Computed values

Within r2SCAN, Sc3ZrSn2 (P-4m2) is found to have a shear modulus of 40.8 GPa, a Young modulus of 104 GPa, a Poisson's coefficient ν of 0.28, a D_calc of 5.39 g/cc, a B of 77.2 GPa and a universal elastic anisotropy (A_U) of 0.77. Ba7AgBi2O2 (I4/mmm) was studied in r²SCAN+rVV10, where its shear modulus equals 18.5 GPa, its Young modulus equals 47.2 GPa, its Poisson's coefficient ν equals 0.28, its D_calc equals 6.05 g/cc, its B equals 34.7 GPa and its universal elastic anisotropy (A_U) equals 0.08. Within r2SCAN, Mg4Pt5Ga (P4/mmm) is found to have a shear modulus of 58.9 GPa, a Young modulus of 156 GPa, a Poisson's coefficient ν of 0.32, a D_calc of 12.4 g/cc, a B of 145 GPa and a universal elastic anisotropy (A_U) of 0.73. Within r2SCAN, YAgSn (P6_3mc) is found to have a shear modulus of 45.6 GPa, a Young modulus of 114 GPa, a Poisson's coefficient ν of 0.25, a D_calc of 7.34 g/cc, a B of 76.5 GPa and a universal elastic anisotropy (A_U) of 0.17. Within r2SCAN, CuIn3P2S2 (P-4m2) is found to have a shear modulus of 29.8 GPa, a Young modulus of 78.4 GPa, a Poisson's coefficient ν of 0.31, a D_calc of 4.73 g/cc, a B of 70.1 GPa and a universal elastic anisotropy (A_U) of 0.83. Within r2SCAN, Sc3CoGa5 (P-62m) is found to have a shear modulus of 72.1 GPa, a Young modulus of 176 GPa, a Poisson's coefficient ν of 0.22, a D_calc of 6.00 g/cc, a B of 104 GPa and a universal elastic anisotropy (A_U) of 0.21. Cs5PuO6 (C2/m) was studied in r2SCAN, where its shear modulus equals 16.1 GPa, its Young modulus equals 41.7 GPa, its Poisson's coefficient ν equals 0.29, its D_calc equals 5.91 g/cc, its B equals 33.3 GPa and its universal elastic anisotropy (A_U) equals 1.1. Within r2SCAN, CaRh3Si2 (Imma) is found to have a shear modulus of 88.8 GPa, a Young modulus of 226 GPa, a Poisson's coefficient ν of 0.27, a D_calc of 7.06 g/cc, a B of 164 GPa and a universal elastic anisotropy (A_U) of 0.08. Mg3HfIn4 (I4/mmm) was studied in r2SCAN, where its shear modulus equals 23.9 GPa, its Young modulus equals 63.5 GPa, its Poisson's coefficient ν equals 0.33, its D_calc equals 6.73 g/cc, its B equals 60.6 GPa and its universal elastic anisotropy (A_U) equals 0.81. Within r²SCAN+rVV10, ZrCl2 (P-1) is found to have a shear modulus of 22.7 GPa, a Young modulus of 55.5 GPa, a Poisson's coefficient ν of 0.22, a D_calc of 3.80 g/cc, a B of 32.6 GPa and a universal elastic anisotropy (A_U) of 0.46. Within r²SCAN+rVV10, C12H12Cl4N2O2Pu (P-1) is found to have a shear modulus of 7.8 GPa, a Young modulus of 20.4 GPa, a Poisson's coefficient ν of 0.31, a D_calc of 2.49 g/cc, a B of 15.9 GPa and a universal elastic anisotropy (A_U) of 4.3. Within r2SCAN, La3Zn4Si4 (Immm) is found to have a shear modulus of 61.2 GPa, a Young modulus of 148 GPa, a Poisson's coefficient ν of 0.21, a D_calc of 5.82 g/cc, a B of 85.5 GPa and a universal elastic anisotropy (A_U) of 0.25.